C6H9N5O4 (P-1) by r2SCAN+rVV10 shifted to the HSE06 gap → refractive index at long wavelengths 1.67, electronic permittivity 2.80, refractive index at 589 nm 1.70, birefringence at long wavelengths 0.344, birefringence at 589 nm 0.374, Abbe number 37
Pd5AlTe (P4/mmm, tetragonal) by DFT (r2SCAN) → nearest neighbours (Pd–Te) 2.70 Å, nearest neighbours (Pd–Al) 2.71 Å, nearest neighbours (Pd–Pd) 2.71 Å
iron thiogallate (I-42m, tetragonal) by r2SCAN shifted to the HSE06 gap → onset of direct absorption at 1 per μm 2.99 eV, theoretical onset above band gap 0.25 eV, onset of direct absorption at 10 per μm 3.51 eV, direct absorption at 589 nm 0.00 per μm, efficiency of an ideal solar cell 0.5 μm thick by direct absorption 3.9 %
Ag3NbO4 (C2/c, monoclinic) by r2SCAN shifted to the HSE06 gap → refractive index at 589 nm (nearly perpendicular to the bc plane) 2.32, refractive index at 589 nm (along b) 2.37, refractive index at 589 nm (at 6° from c) 2.46
Fe3GaB (C2/m, monoclinic) by DFT (r2SCAN) → resistivity times mean free path along worst axis 29.7 ×10⁻¹⁶ Ω m²
LaIrSbO6 (P312, trigonal) by DFT (r2SCAN) → electron mass (in the ab plane) 6.3 m_e, electron mass (along c) 8.7 m_e
RhPtCu6 (P4/mmm, tetragonal) by DFT (r2SCAN) (remark: metallic, and in good metals electrons carry most of the heat) → electronic thermal conductivity by Wiedemann Franz at 300 K 99 W/(m K), bulk over shear modulus 3.64, longitudinal sound speed 4.75 km/s, transverse sound speed 2.13 km/s, mean sound speed 2.40 km/s, Debye temperature 310 K, minimum lattice thermal conductivity 0.94 W/(m K)
MgGa4O7 (C2/c, monoclinic) by DFT (r2SCAN) → hole mass (at 24° from the normal to the bc plane) 2.2 m_e, hole mass (at 24° from c) 8.6 m_e, hole mass (along b) 9.0 m_e
AgAu2SiTe4 (I-42m, tetragonal) by r2SCAN+rVV10 → field gradient Vzz (Ag) 4.92 ×10²¹ V/m², field gradient's asymmetry (Ag) 0.00, field gradient Vzz (Si) 0.11 ×10²¹ V/m², field gradient's asymmetry (Si) 0.00, field gradient Vzz (Te) 34.2 ×10²¹ V/m², field gradient's asymmetry (Te) 0.50
LiEu4B3N6 (Im-3m, cubic) by DFT (r2SCAN) → magnetic moment 2.00 μB per atom
ZnGaAl6 (P4/mmm) by DFT (r2SCAN) → absorption of a small sphere in water (400 to 700 nm) 2.8 μm²/μm³, absorption of a small sphere in water (700 to 1350 nm) 1.1 μm²/μm³
R-13 (Cmc21, orthorhombic) by hybrid DFT (HSE06) → theoretical least direct gap 8.40 eV, theoretical band gap with spin-orbit coupling 8.40 eV
C12H10Br2Te (I41, tetragonal) by r2SCAN+rVV10 → electron mass (in the ab plane) 2.1 m_e, electron mass (along c) 8.7 m_e
CsPaO3 (Pm-3m, cubic) by DFT (r2SCAN) → volume 17.4 Å³ per atom
Ba2TeSe (R-3m, rhombohedral) by r2SCAN+rVV10 → mean Bader charge (Ba) 1.43 e, mean Bader charge (Te) -1.40 e, mean Bader charge (Se) -1.45 e
Y5Sb2P (Pnma, orthorhombic), 121Sb Mössbauer effect by r2SCAN+rVV10 → isomer shift against InSb (Sb) 1.88 mm/s, quadrupole coupling (Sb) 2.90 mm/s, field gradient Vzz (Sb) -6.62 ×10²¹ V/m², field gradient's asymmetry (Sb) 0.49
SrNi2Cu4 (I4/mmm, tetragonal) by DFT (r2SCAN) → mean Bader basin volume (Sr) 15.3 Å³, mean Bader basin volume (Ni) 13.7 Å³, mean Bader basin volume (Cu) 13.9 Å³
Eu2YbNbO6 (P21/c, monoclinic) by hybrid DFT (HSE06) → theoretical band gap 1.14 eV
La3Cu4As4O2 (I4/mmm, tetragonal) by DFT (r2SCAN) → reflectance (450 nm) 43 %, reflectance (550 nm) 50 %, reflectance (633 nm) 46 %, reflectance (650 nm) 45 %
KPu(SO4)2 (P-1) by r2SCAN+U → magnetic moment 0.42 μB per atom
AgNiAlF6 (P-31c, trigonal) by r2SCAN+U → electron density of states mass 0.37 m_e, effective density of conduction states at 300 K 5.7e+18 per cm³, distance to the next conduction band of its spin 0.47 eV, distance to the conduction bottom of the other spin 0.07 eV, hole mass 7.3 m_e, hole density of states mass 18 m_e
Sr2Ag2In (C2/m) by DFT (r2SCAN) → reflectance (450 nm) 61 %, reflectance (550 nm) 59 %, reflectance (633 nm) 64 %, reflectance (650 nm) 64 %
CsTl(BH4)2 (R-3m) by DFT (r2SCAN) → r2SCAN gap without the coupling 5.00 eV
Fr2RbNiF6 (I4/mmm, tetragonal) by r2SCAN+U → sizes of spin moments (with spin-orbit coupling, Ni) 0.91 μB, net spin moment (with spin-orbit coupling) 1.00 μB per formula unit